Calculated properties

Compound  Space group  Case  Method  Remark  Result
Pt5Sn  C2/m, No. 12  -  HISS  -  average DOS within approximately ±0.2 eV of the Fermi level 0.566 states/eV per atom
(0 0 1)-oriented orthorhombic EuI2 surface  Pbca, No. 61  slab thickness = 8.1 Å  GGA-PBEsol  -  valence band maximum below the vacuum level 2.9 eV
Ta5WMo6  Immm, No. 71  neutral O at an interstitial site (O_i), 24-atom host supercell, chemical potentials taken from the elemental phases  vdW-DF-cx  doubtful: it includes the strain energy of another functional's geometry  energy of formation -1.4 eV
WTiO4  P21, No. 4  -  GGA-PBEsol  -  average DOS within approximately ±0.4 eV of the Fermi level 0.386 states/eV per atom; modulus of rigidity (Hill average) 109.2 GPa; Hill-averaged Young's modulus 286.3 GPa; isotropic Poisson ratio (VRH) 0.311; polycrystalline P-wave velocity 6.906 km s⁻¹; polycrystalline transverse sound velocity 3.619 km s⁻¹
Ga2Te5  Cmc21, No. 36  -  HSE06+D3  -  volume 33 Å³ per atom
(11-20)-oriented BaTiF6 surface  R-3m, No. 166  slab thickness = 14.8 Å  vdW-DF-cx  -  valence band maximum below the vacuum level 8.9 eV
TiGaF5  C2/c, No. 15  neutral missing Ga atom (V_Ga), calculated in a cell of 28 atoms  GGA-PBEsol  -  mean outward displacement of first-shell atoms from the defect site 0.112 Å; maximum host-atom displacement 0.960 Å
(0 0 1)-oriented Y2Hf2N3 surface  C2/m, No. 12  slab thickness = 16.4 Å  GGA-PBEsol  -  surface energy per unit area 1.9 J/m2
(11-20)-oriented CsIF6 surface  R-3, No. 148  slab thickness = 8.1 Å  GGA-PBEsol  -  E_vac − E_CBM 3.5 eV
(1 0 0)-oriented CaPdBi surface  Pnma, No. 62  slab thickness = 11.1 Å  HSE  doubtful: it includes the strain energy of another functional's geometry  surface energy per unit area 0.8 J/m2
Nb4NiAs  P4/mcc  (101) surface, 3.9 Å film  r²SCAN  -  work function φ 4.1 eV
MoCu  P4/mmm, No. 123  -  PBEsol+DMFT  -  max. long-lived d moment (PM state) 0.091 Bohr magnetons; highest instantaneous on-site magnetic moment of the d electrons 1.761 Bohr magnetons; mass enhancement factor 1.104
ZrPtS2Se2  P-3m1  -  HSE06+D3(BJ)  -  calculated largest energy gap near the Fermi level 0.343 eV; calculated occupied-unoccupied gap 0.343 eV
(1 1 0)-oriented LaAuCuGa2 surface  P4/nmm, No. 129  slab thickness = 6.5 Å  optB88-vdW  doubtful: it includes the strain energy of another functional's geometry  surface energy per unit area 1.3 J/m2
AgInSTe  Cc, No. 9  -  HSE  -  E_form -0.5 eV per atom
Ca2Rh3Al  R-3m  In substituting for Al, 1 in 4  r²SCAN  -  average DOS within approximately ±0.4 eV of the Fermi level 0.607 states/eV per atom